MgCu2VTe4 (space group I-42m) was studied in HSE06 hybrid DFT, where its theoretical band gap Eg equals 0.0 eV.
Ta3W2 (space group I4/mmm) was studied in revTPSS, where its theoretical band gap Eg equals 0.0 eV.
Within CAM-B3LYP, BaAg2GeSSe3 (space group P1) (+2% uniaxial strain along [100], other dimensions held) is found to have a theoretical band gap Eg of 3.8 eV.
LaIrH6 (space group R-3m) (ε_biax = -2.4% in the (11-20) plane) was studied in HISS, where its theoretical band gap Eg equals 3.9 eV.